DFT results

Within LAK on r2SCAN geometries, an O atom (bonded to 4 In; 3.90 Å from the defect) at an O vacancy with one H 3.6 Å away (charge -1; as H on metal; the missing O was bonded to 3 In and 1 Ga; the metals nearest to the vacant site are Zn at 1.5 Å, Ga at 1.6 Å, In at 2.5 Å, Zn at 2.8 Å and Zn at 3.5 Å) in amorphous In-Ga-Zn-O (In:Ga:Zn = 3:1:2) (remark: such values missed their lab check; a learned potential made the glass; it may ionize in a larger cell; metals trap two of the electrons, and in HSE06 such forms are almost never as stable as charge +1) is found to have a quadrupole coupling C_Q of ¹⁷O of 4.52 MHz. Within DFT (r2SCAN), a defect pair of a substitutional nitrogen impurity at the phosphorus site and a substitutional cadmium impurity at the indium site in InP (charge -1, C3v symmetry, local vibrational mode: the 2nd highest of 2) is found to have an isotope shift of the harmonic wavenumber (¹⁵N in place of ¹⁴N at the defect's N) of -11.7 cm-1. Within HSE06 on r2SCAN geometries, a Zn atom (bonded to 4 O at 1.93 to 1.98 Å) (the higher in coupling of 2 such) in amorphous In-Ga-Zn oxide (In:Ga:Zn = 1:2:1) (defect-free, quenched sample 7) (remark: such values missed their lab check; a learned potential made the glass) is found to have a quadrupole coupling C_Q of ⁶⁷Zn of 10.5 MHz. Within PBE0-D3(BJ)//ωB97X-D3(BJ), the abstraction SiCl(CH$_{3}$)$_{3}$(g) + SiCl$_{3}$(g) → Si(CH$_{3}$)$_{3}$(g) + SiCl$_{4}$(g) is found to have a reaction enthalpy at 298 K of 37.7 kJ/mol. Within PBE0-D3(BJ)/SMD//B3LYP-D4, the breaking of the In-As bond in a cluster model of InAs, In(OH)$_{2}$(H$_{2}$O)-AsH$_{2}$, on reaction with HF in the aqueous phase (1 M etchant, 4 more waters treated explicitly, bond from the metal to the incoming group forms first) (remark: this method missed its lab check; the metal has fewer neighbors than in many solids, so may react far more easily than its film; the metal may hold too few waters; ωB97M-V's barriers on metals are below measured ones) is found to have a Gibbs energy barrier at 25 °C (largest rise from the reactants or any minimum reached first, even off the path) of 98.9 kJ/mol and a log10 of the Eyring rate per bond in s⁻¹ (25 °C, 1 mol/L of etchant) of -4.5. An O atom (bonded to N, and to Al of the surface) of intact adsorbed N2O on bare (10$\bar{1}$0) face of AlN (surface coverage 1.08 nm⁻²) was studied in r2SCAN ΔSCF on r2SCAN+rVV10 geometries (remark: its lab check passed, but had no case like this), where its core-level O 1s binding energy (from the vacuum level of the adsorbate-free surface, calibrated to one measured line) equals 536.48 eV. A substitutional aluminum impurity at the yttrium site in cubic Y$_{2}$O$_{3}$ (6-coordinate Y site, mean Y–O bond length 2.28 Å, spin-only moments 1 μB (charge +1) and 0 μB (charge 0)) was studied in DFT (r2SCAN) (remark: the host also self-traps holes; such energies were too low in their lab check), where its vertical photoionization energy (hole release from charge +1) equals 1.22 eV. Within r2SCAN on r2SCAN+rVV10 geometries, a surface Hf atom (bonded to 6 O, and to Cl of the adsorbate; 1.1 Å below the adsorbate-free surface's top heavy atom) beside intact adsorbed TiCl4 on clean monoclinic HfO$_{2}$(001) surface (surface coverage 0.95 nm⁻²) (remark: the surface is metastable, as it has a lower form; at best metastable, as a reacted form is lower) is found to have a Bader charge of Hf (ground state) of 2.62 e and a Bader charge of Hf (with the core hole, counting its charge) of 2.74 e. Within hybrid DFT (HSE06), interstitial H near the interface of HfO2/SiO2 on Si(001) (model 2) (0.6 Å into the Si from interface 4, the lower (001) face of Si against SiO2, bonded to 1 O at charge +1, bonded to 1 Hf + 1 Si at charge -1) (remark: one site in one model; this method missed its lab check) is found to have an isotropic Si-29 hyperfine coupling of the atom with the most spin (charge state 0) of -151.4 MHz. Within PBE0-D3(BJ) on r2SCAN+rVV10 geometries, the reaction Ti-O + HF → Ti-F + H-O of one molecule with one Ti-O bond in SrTiO$_{3}$ with an amorphous structure (for one 1.79 Å Ti–O bond chosen for a low-energy transition state, attacked Ti bonded to 5 O, leaving O bonded to 2 Ti and 1 Sr at 106° and 157° to that bond) (remark: the same calculation in r2SCAN+rVV10 missed its lab check on reaction energies; a learned potential made the glass; other bonds change too; the search is unsure in glasses with a metal; the molecule falls apart with no barrier; the attacked bond doesn't fully break) is found to have a reaction energy (from the free gas and the empty glass, negative if favourable) of -1.47 eV. The reaction Mn* + 2 Cl* + SMe2(g) → Mn vacancy + MnCl2(SMe2)(g) at a top Mn atom (originally bonded to 5 Cl) on MnCl2(10-14) (1.58 nm² cell) was studied in r2SCAN+rVV10 (remark: not checked against measurements), where its overall reaction energy per atom removed equals 1.85 eV. C migration by the interstitial mechanism in Nb2N [P-31m] (at rest C takes a site of N and pushes that atom out, in the fastest direction, within the (001) plane, under 1 bar each of CH4 and H2, as if the solution stayed dilute and no compound formed) was studied in r2SCAN+rVV10 + harmonic transition-state theory on rescaled r2SCAN geometries and vibrations (remark: not checked against measurements; the lowest interstitial has a host atom off its site, which may take a high barrier to reach; in the undisturbed crystal it would dissolve less, bind to vacancies more strongly and perhaps move faster; reaching this path from the most stable site may cost more; beyond the dilute limit, so only a formal value), where its log10 of the permeability in atoms/(m s) (100 °C) equals -17.4, its log10 of the permeability in atoms/(m s) (400 °C) equals 2.6 and its log10 of the permeability in atoms/(m s) (800 °C) equals 12.1. A substitutional vanadium impurity at the titanium site in anatase TiO$_{2}$ (charge +2, spin 1/2, about C1 symmetry, nucleus: Ti with 6 O at 1.84 to 2.07 Å, 2.07 Å from the atom with the most spin) was studied in DD-PBE0 on HSE06 geometries (remark: hardly checked against measurements for such a metal; a lower, rearranged state exists), where its isotropic ⁴⁷Ti hyperfine coupling a equals 2.87 MHz and its axial ⁴⁷Ti hyperfine coupling b (A∥ = a + 2b) equals -0.18 MHz. the aqueous equilibrium [VO2(H3PO4)(H2O)3]⁺ + H3PO4 ⇌ [VO(H2PO4)(H3PO4)(OH)(H2O)2]⁺ + H2O (ligand, in any protonation state: phosphate) was studied in LC-ωPBE-D3(BJ)/SMD//B3LYP-D4 with no outer waters (remark: not checked against measurements, and ωB97M-V/SMD's mean absolute error on binding constants is 9.3 log units), where its log10 of the equilibrium constant at 25 °C equals 4.9. Within rev-vdW-DF2, SiH$_{2}$I adsorbed on Ru/Si-terminated CsCl-type RuSi(110) precovered with 7.2 Cl per nm² (supercell area of 0.97 nm²) (remark: this method missed its lab check on clean surfaces; the surface itself rearranges; the layer rearranges into a higher form than its reference, and a lower one may exist) is found to have a formation energy (against SiH4(g), HI(g) and H2(g)) of -1.56 eV and a change in adsorption energy from the clean surface (positive if weaker) of 0.75 eV. Within HSE06 on r2SCAN geometries, an In atom (bonded to 6 O at 2.10 to 2.35 Å) in amorphous indium-zinc oxide (2:1 In:Zn) (melt-quench model no. 7, without defects) (remark: such values missed their lab check, which had only other elements; a learned potential made the glass) is found to have a quadrupole coupling C_Q of ¹¹⁵In of -260 MHz.